bilayer of BiTeI (I-Bi-Te from the bottom) on BiTeI (Te-Bi-I from the bottom) with its upper layer shifted 1/6 of the cell's long diagonal from AbC CaB stacking, A/B/C lettering from the lowest plane up, upper case for anions, AbC AbC at a shift of 1/3 / r2SCAN+rVV10 (remark: not checked against measurements) / stacking energy relative to AbC AbC: 50.09 meV per unit cell / van der Waals gap (distance between facing atomic planes): 3.773 Å
AbC BcA parallel bilayer, CdI<sub>2</sub>-type ZnCl<sub>2</sub> on PtS<sub>2</sub>, stacking notation starts at the bottom, capitals mark anions, common in-plane lattice imposed on the layers / optB86b-vdW (remark: not checked against measurements) / stacking energy relative to AbC AbC: 1.47 meV per unit cell / van der Waals gap (distance between facing atomic planes): 3.068 Å / electrostatic potential offset between vacuum plateaus (top minus bottom): 139.5 mV / rigid-layer shear mode frequency: 16.6 cm-1 / rigid-layer breathing mode frequency: 33.2 cm-1
parallel bilayer of MgCl2 with its upper layer shifted 7/12 of the cell's long diagonal from AbC CaB stacking, A/B/C lettering from the lowest plane up, upper case for anions, AbC AbC at a shift of 1/3 / r2SCAN+rVV10 (remark: not checked against measurements) / stacking energy relative to AbC AbC: 5.28 meV per unit cell / van der Waals gap (distance between facing atomic planes): 3.178 Å